DFT results

formula	system	functional	Bader partial charge q on one aluminum atom lying 2.8 Å from the defect center [e]	Bader partial charge q on one oxygen atom lying 3.2 Å from the defect center [e]	Bader partial charge q on one oxygen atom lying 3.4 Å from the defect center [e]	Bader partial charge q on one oxygen atom lying 3.7 Å from the defect center [e]	Bader partial charge q on one aluminum atom lying 3.7 Å from the defect center [e]	Bader partial charge q on one oxygen atom lying 3.8 Å from the defect center [e]
corundum (aluminum oxide)	interstitial O complexed with Ga incorporated on the Al sublattice, in the q = -2 charge state	r²SCAN	2.51	-1.57	-1.67	-1.61	2.52	-1.68